Computed values

HfWSi (112) (space group Pnma) / DFT-r2SCAN / surface energy: 2.56 J/m2